First-principles data

Compound  Symmetry  Case  Method  ΔEf [eV]
SnPt₄La₂Si₃  #115  neutral La_Pt center (site 1 of 3), 30-atom cell, from the pure elements  DFT-PBEsol  2.40